First-principles data

o-hafnium dioxide (space group Pca2_1, No. 29), Ta_Hf center, charge -2, spin 1/2, about C1 symmetry, nucleus: Ta with 6 O at 2.06 to 2.37 Å, part of the defect and with the most spin by PBEsol on HSE06 geometries (remark: transition-metal guests' couplings missed their lab check; this charge is never the stable one; the electron may be partly the host's own; the orbital term is left out, and may be large; the isotropic part lacks core polarization) → axial ¹⁸¹Ta hyperfine coupling b (A∥ = a + 2b) 46.0 MHz
HfZrO4 (space group Pc), Ta on Hf's site next to Y on Hf's site, polar orthorhombic phase, Hf and Zr in alternate (001) planes, charge +1, spin 1/2, about C1 symmetry, nucleus: Ta with 7 O at 1.93 to 2.20 Å, part of the defect, 4.32 Å from the atom with the most spin by PBEsol on HSE06 geometries (remark: transition-metal guests' couplings missed their lab check; a lower, rearranged state exists; the isotropic part lacks core polarization) → axial ¹⁸¹Ta hyperfine coupling b (A∥ = a + 2b) 0.48 MHz